Simulation summary

At the r2SCAN level, Ti2Zn2C (R-3m) shows a main component Vzz of the EFG tensor at Ti of 2.52 ×10²¹ V/m², a Ti quadrupolar asymmetry parameter ηQ of 0.00, a magnitude of CQ(Ti) of 15.1 MHz, a highest-frequency Ti NQR line of 3.23 MHz, a main component Vzz of the EFG tensor at Zn of -4.64 ×10²¹ V/m² and a Zn quadrupolar asymmetry parameter ηQ of 0.00.
At the r2SCAN+rVV10 level, the sodium calcium gallium antimonide Na₃Ca₃GaSb₄ (P6₃mc) shows a main component Vzz of the EFG tensor at Na of -1.01 ×10²¹ V/m², a Na quadrupolar asymmetry parameter ηQ of 0.69, a magnitude of CQ(Na) of 2.55 MHz, a highest-frequency Na NQR line of 1.37 MHz, a main component Vzz of the EFG tensor at Ca of 0.78 ×10²¹ V/m² and a Ca quadrupolar asymmetry parameter ηQ of 0.55.
At the r2SCAN level, SrSeF6 (Fm-3m) shows a main component Vzz of the EFG tensor at Sr of 0.00 ×10²¹ V/m², a main component Vzz of the EFG tensor at Se of 0.00 ×10²¹ V/m², a main component Vzz of the EFG tensor at F of 13.9 ×10²¹ V/m² and a F quadrupolar asymmetry parameter ηQ of 0.00.
According to r2SCAN, the calcium iron phosphide CaFe₅P₃ (Cmcm) has a main component Vzz of the EFG tensor at Ca of 0.76 ×10²¹ V/m², a Ca quadrupolar asymmetry parameter ηQ of 0.89, a magnitude of CQ(Ca) of 0.755 MHz and a highest-frequency Ca NQR line of 0.148 MHz.